DFT results

With GGA-PBE, we obtain for TiTaW [Imma, no. 74] (remark: doubtful: it includes the strain energy of another functional's geometry) an enthalpy of formation of 0.00 eV atom⁻¹.